Simulation summary

[PET-MAD-S 1.6 (machine-learned potential)] tetragonal CaLaSe₂ (space group P4/mmm), (001) biaxial strain, ε = -1.5%: elastic strain energy = 7.047 meV/atom, average in-plane stress (tensile positive) = -2.868 GPa
[SevenNet-l3i5 (machine-learned potential)] Cu2CdIn2Se5 (space group Cm), +1.6% biaxial strain in the (001) plane, other dimensions held: elastic strain energy = 4.593 meV/atom, average in-plane stress (tensile positive) = 1.689 GPa
[r2SCAN] BaAs2O6 (space group C2/c), +0.75% uniaxial strain along [001]: elastic strain energy = 0.277 meV/atom, longitudinal stress in uniaxial tension (+) or compression (−) = 1.001 GPa
[r2SCAN+D3(BJ)-ATM] CrB-type molybdenum monoboride, +1.6% uniaxial deformation along [010], cell otherwise fixed: elastic strain energy = 4.377 meV/atom, longitudinal stress in uniaxial tension (+) or compression (−) = 8.318 GPa
[PET-OMat-S (machine-learned potential)] PdNiIn2Bi (space group P3m1), +0.75% biaxial strain in the (10-10) plane: elastic strain energy = 0.595 meV/atom, average in-plane stress (tensile positive) = 0.599 GPa
[r2SCAN+D3(BJ)] trigonal W₂MoS₂Se₂Te₂ (space group P3m1), +3% (0001) biaxial strain, out-of-plane dimension fixed: elastic strain energy = 25.66 meV/atom, average in-plane stress (tensile positive) = 6.011 GPa
[PET-OMAD-S (machine-learned potential)] cubic cesium hydride (CsH) (space group Pm3̄m), (111) biaxial strain, ε = +3%: elastic strain energy = 3.203 meV/atom, average in-plane stress (tensile positive) = 0.637 GPa
[SevenNet-l3i5 (machine-learned potential)] tetragonal CsRbNbCl₄Br₂ (space group I4̄m2), +1.5% uniaxial strain parallel to [001]: elastic strain energy = 0.163 meV/atom, longitudinal stress in uniaxial tension (+) or compression (−) = 0.099 GPa
[r2SCAN] tetragonal K₂TeBrCl₅ (space group I4mm), +2.4% uniaxial deformation along [100], cell otherwise fixed: elastic strain energy = 1.205 meV/atom, longitudinal stress in uniaxial tension (+) or compression (−) = 0.512 GPa
[PBEsol] orthorhombic Sn₂Ge₃Se₂Te₃ (space group Imm2), -1.5% uniaxial strain parallel to [001]: elastic strain energy = 0.837 meV/atom, longitudinal stress in uniaxial tension (+) or compression (−) = -0.688 GPa
[PET-OMat-S (machine-learned potential)] orthorhombic SrCu₂O₃ (space group Pmmn), -3% uniaxial deformation along [001], cell otherwise fixed: elastic strain energy = 4.035 meV/atom, longitudinal stress in uniaxial tension (+) or compression (−) = -3.195 GPa
[r2SCAN+SOC] Hf3Ti3CoSeS (space group P-6), -1.6% biaxial strain in the (0001) plane (remark: doubtful): elastic strain energy = 5.782 meV/atom
[PBEsol] rhombohedral B₂AsBi (space group R3m), +2% uniaxial deformation along [112̄0], cell otherwise fixed: elastic strain energy = 4.429 meV/atom, longitudinal stress in uniaxial tension (+) or compression (−) = 4.066 GPa
[PET-MAD-S 1.6 (machine-learned potential)] triclinic Si₆CSn₄Ge (space group P1), -1.5% (010) biaxial strain, out-of-plane dimension fixed: elastic strain energy = 5.918 meV/atom, average in-plane stress (tensile positive) = -2.888 GPa
[PBEsol] In2Al4P3Sb3 (space group P3m1), -1% biaxial strain in the (0001) plane: elastic strain energy = 2.347 meV/atom, average in-plane stress (tensile positive) = -1.269 GPa
[PET-OMat-S (machine-learned potential)] hexagonal Fe₃Sn (space group P6₃/mmc), (101̄0) biaxial strain, ε = -0.5%: elastic strain energy = 0.469 meV/atom, average in-plane stress (tensile positive) = -1.140 GPa